1. Si3N4, (0001) film, about 7 Å thick, with P for the outermost N: HSE06@PBE valence band maximum below the vacuum level 6.71 eV
2. orthorhombic CsAlBr4 in Pnma, (001) surface, film thickness 10.3 Å: DFT-LDA valence band maximum below the vacuum level 7.15 eV
3. monoclinic SnPt3S2Se6 in P2/m, sheet, layer count 1: rev-vdW-DF2 valence band maximum below the vacuum level 5.60 eV
4. beta-NaFeO2-type ZnGeN2, (100) surface, film thickness 10.8 Å: DFT (PBEsol) valence band maximum below the vacuum level 5.58 eV
5. vacancy-ordered double perovskite Cs2TeCl6, (111) surface, film thickness 6.2 Å: DFT (PBEsol) valence band maximum below the vacuum level 6.13 eV
6. Ga2TeSe in R3m, sheet, 4 layers: HSE06@PBE (remark: doubtful) valence band maximum below the vacuum level 4.49 eV
7. wurtzite ZnTe in P63mc, (11-20) surface, 4.4 Å film: WC valence band maximum below the vacuum level 5.68 eV; vs measured: ZnTe (F-43m): ionisation energy = 5.79 eV
8. orthorhombic ordered Ge0.5Si0.5O2 in Pmn2_1, (100) surface, film thickness 5.6 Å: HSE06@PBE valence band maximum below the vacuum level 9.40 eV
9. Mo3SSe3Te2, sheet: DFT (PBE) (remark: doubtful) valence band maximum below the vacuum level 5.22 eV
10. SrH2, (001) film, about 14 Å thick: DFT (PBE) valence band maximum below the vacuum level 4.20 eV
11. monoclinic ordered In0.8Al0.2As in Cm, (010) surface, film thickness 6.5 Å: DFT (PBE) valence band maximum below the vacuum level 5.01 eV
12. akimotoite (MgSiO3) in R-3, (0001) surface, 4.6 Å film: PBE+D3(BJ) valence band maximum below the vacuum level 4.60 eV